Calculated properties

vdW-DF-cx predicts that the lithium silver bromide Li4AgBr5 (#139) has a hole effective mass (harmonic mean over directions) of 0.497 m_e.

revPBE predicts that cubic TiPbO3 has a hole effective mass (harmonic mean over directions) of 0.453 m_e.